| formula | symmetry | system | theory | calculated energy gap [eV] | measured |
|---|---|---|---|---|---|
| ordered K$_{0.5}$Rb$_{0.5}$IO$_{3}$ | No. 6 | - | HSE12s | 4.16 | - |
| InGa$_{5}$P$_{6}$ | No. 115 | on the lattice of InGa5As6 | HSEsol | 1.38 | - |
| CoPS | Pmn21 | -2% uniaxial strain along [100] | revTPSS | 0.00 | unstrained CoPS (pyrite-type derivative, tetragonal): band gap = 0.4 eV (298 K) |
| magnesium indium sulfide | No. 111 | - | RS-DDH+SOC | 3.19 | - |
| Ti$_{2}$Mo$_{2}$Pt | No. 139 | - | rMS-RPBEl | 0.00 | - |
| ordered In$_{0.4}$Sc$_{0.6}$N | No. 12 | on the lattice of Y2Sc3N5 | LC-ωPBE | 7.11 | - |
| Al$_{3}$NP$_{2}$ | No. 186 | - | hybrid DFT (HSE06) | 0.91 | - |
| MoPt$_{2}$Au$_{2}$ | No. 164 | +2% uniaxial strain along [1-100] | vdW-DF3-opt1 | 0.00 | - |